- Rb2IrH7 in C2/c: r²SCAN pressure derivative of the band gap 134 meV/GPa, calculated dE_g/d ln V -1.46 eV, calculated hydrostatic deformation potential of the lowest direct gap (dE/d ln V) -1.47 eV, B 10.9 GPa